According to r²SCAN, O at the Σ13 (510)[001] STGB in bcc Mo (solute in its most stable interstitial site, area per solute 0.76 nm²) (remark: this method missed its lab check) has a segregation energy from an interstitial site in bulk Mo (negative if bound) of -2.62 eV.